First-principles data

Sr4Mg2Sb2S3 in P-3m1; the study of doping limits (r2SCAN+rVV10, against HSE06's band edges); p-type doping limit above the valence-band top: -0.30 eV; n-type doping limit below the conduction-band bottom: -0.19 eV
ordered Ge0.375Si0.625 in Pmma, #51; the study of doping limits (r2SCAN+rVV10, against HSE06's band edges); p-type doping limit above the valence-band top: -1.57 eV; n-type doping limit below the conduction-band bottom: -1.10 eV
CaSnTe2 in P-3m1; the study of doping limits (r2SCAN, against HSE06's band edges); p-type doping limit above the valence-band top: -0.58 eV; n-type doping limit below the conduction-band bottom: 1.16 eV
BaCu2Te2 in Pnma; the study of doping limits (r2SCAN, against HSE06's band edges); p-type doping limit above the valence-band top: -0.56 eV; n-type doping limit below the conduction-band bottom: 1.09 eV
CsNaTl6Sr12O16 in P3m1, #156; the study of doping limits (r2SCAN+rVV10, against HSE06's band edges); p-type doping limit above the valence-band top: 1.03 eV; n-type doping limit below the conduction-band bottom: 1.01 eV; lower doping limit: 1.01 eV
ilmenite ZnSnO3; the study of doping limits (r2SCAN, against HSE06's band edges); p-type doping limit above the valence-band top: 2.04 eV; n-type doping limit below the conduction-band bottom: -0.63 eV
Y3BiO6 (yttrium bismuth oxide) in Ia-3, #206; the study of doping limits (r2SCAN, against HSE06's band edges); p-type doping limit above the valence-band top: 0.25 eV; n-type doping limit below the conduction-band bottom: 1.70 eV
spinel ZnGa2O4 in Fd-3m; the study of doping limits (r2SCAN, against HSE06's band edges); p-type doping limit above the valence-band top: 2.04 eV; n-type doping limit below the conduction-band bottom: -0.48 eV